DFT results

compound; space group; system; functional; remark; result
substitutional W on the Si site 3.1 Å below the Ni-terminated δ-Ni2Si(100) surface; -; unit cell with b < a < c; r²SCAN+rVV10 on rescaled rev-vdW-DF2 geometries; "the same calculation in rev-vdW-DF2 missed its lab check on pure metals; reference state: metastable, as a structure with a displaced host atom lies lower"; seg. energy (ref. like site at depth 3.5 Å, negative favors this site) 0.05 eV
Mo; Im-3m; W on Mo's site at the top of the slip by 1/2[11-1] on (112); RPBE on r²SCAN geometries; not checked against measurements; "segregation energy at the site closest to the fault plane (negative = bound) 0.085 eV; segregation energy at the lowest-energy site near the fault (negative = bound) 0.021 eV"